GaInAs2 [P3m1, no. 156], (11-20) in-plane biaxial strain of +1.5% / DFT (PBEsol) / lowest optical phonon at the zone centre (negative if imaginary) 45.92 cm⁻¹
Ga4SeS3 [P3m1], +1.5% biaxial strain in the (0001) plane / PET-OMat-S+D3(BJ) (machine-learned potential) / lowest optical phonon at the zone centre (negative if imaginary) 21.26 cm⁻¹
lithium antimonide (Li3Sb) [P4/mmm, no. 123] / DFT (PBEsol) / lowest optical phonon at the zone centre (negative if imaginary) 209.2 cm⁻¹
SnSi3O8 [R3m] / SevenNet-0 (machine-learned potential) / lowest optical phonon at the zone centre (negative if imaginary) -197.8 cm⁻¹
In2SeS, sheet / DFT (PBEsol) / lowest optical phonon at the zone centre (negative if imaginary) 39.54 cm⁻¹
Ni5Pt [C2/m, no. 12] / MACE-MPA-0 (machine-learned potential) / lowest optical phonon at the zone centre (negative if imaginary) 111.8 cm⁻¹
NiCo6W3Nb3 [Cm, no. 8] / PET-OMat-S (machine-learned potential) / lowest optical phonon at the zone centre (negative if imaginary) 85.12 cm⁻¹
nickel oxide (NiO) [P4_2/mmc, no. 131], uniaxially strained by -1% along [100] / DFT-LDA / lowest optical phonon at the zone centre (negative if imaginary) 224.2 cm⁻¹